Calculated properties

According to GW (G0W0@HSE06), SnK₂BrI₃ [Immm, No. 71] has a theoretical band gap of 1.99 eV.
According to evGW0@r2SCAN, calcite CaCO₃ (+0.75% biaxial strain in the (10-10) plane) has a theoretical band gap of 8.39 eV.
At the HSE06 level, GaYZnSe₂STe [P1, No. 1] (on the lattice of ZnInGaSe2STe) shows a theoretical band gap of 2.65 eV.
According to GW (G0W0@r2SCAN), ScAsO₄ [Cmmm, No. 65] has a theoretical band gap of 3.04 eV.
At the HSE06 level, PdZn3 [P63/mmc] shows a theoretical band gap of 0.00 eV.
At the HSE06 level, GaAl4P5 [I-4m2] (on the lattice of GaAl4As5) shows a theoretical band gap of 2.45 eV.
At the r²SCAN level, Ge₃Sn₆C [R3m, No. 160] (at 1.5 GPa) shows a theoretical band gap of 0.00 eV.
Experiment gives unstrained HgS (cinnabar (alpha), P3121) a band gap of 2.1 eV (direct). At the r2SCAN+D3(BJ) level, cinnabar (HgS) (-3% biaxial strain in the (10-10) plane) (remark: doubtful: two programs disagree under rev-vdW-DF2) shows a theoretical band gap of 1.51 eV.
Experimentally, unstrained Zn2GeO4 (willemite, R-3) has a band gap of 4.6 eV. At the HISS level, Zn₂GeO₄ [Imma, No. 74] (on the lattice of Zn2ZrO4) shows a theoretical band gap of 3.71 eV.
At the HISS level, Al₄In₂N₃Sb₃ [P3m1, No. 156] shows a theoretical band gap of 0.00 eV.
According to HSE06, YMgLa2 [Fm-3m] has a theoretical band gap of 0.00 eV.
At the HSE06 level, GaFe₇ [Fm3̄m, No. 225] shows a theoretical band gap of 0.00 eV.